First-principles data

Formula; Functional; Remark; Thermochemical threshold Eth(0 K) [eV]
the gas-phase ion-pair formation e⁻ + GeF(NH2) → GeF⁺ + NH2⁻ + e⁻; ωB97M-V//ωB97X-D3(BJ); not checked against measurements; 10.62